First-principles data

r²SCAN run on tetragonal Ni1 Pd2 Zn4 (I4/mmm, #139) finished: resistivity times mean free path along worst axis = 10.4 ×10⁻¹⁶ Ω m²
r²SCAN run on ThSc4Mg3 (P4/mmm) finished: resistivity times mean free path along worst axis = 19.4 ×10⁻¹⁶ Ω m², spin polarisation of current = 4 %
r²SCAN run on tetragonal Cu1 Ge1 Zr4 (P4/mcc, #124) finished: resistivity times mean free path along worst axis = 19.6 ×10⁻¹⁶ Ω m²
r²SCAN run on ScZn2Al (Amm2) finished: resistivity times mean free path along worst axis = 14.3 ×10⁻¹⁶ Ω m²
r²SCAN run on orthorhombic Al2 Pd1 Pt2 Zn1 Zr3 (Amm2, #38) finished: resistivity times mean free path along worst axis = 78.0 ×10⁻¹⁶ Ω m²
r²SCAN+rVV10 run on Mg2SnBi (P1) finished: resistivity times mean free path along worst axis = 458 ×10⁻¹⁶ Ω m²
r²SCAN run on tetragonal Mn2 Ru1 Ti3 (P4/mmm, #123) finished: resistivity times mean free path along worst axis = 22.3 ×10⁻¹⁶ Ω m², spin polarisation of current = -39 %
r²SCAN run on tetragonal Al1 Ca4 Mg3 (P4/mmm, #123) finished: resistivity times mean free path along worst axis = 17.0 ×10⁻¹⁶ Ω m²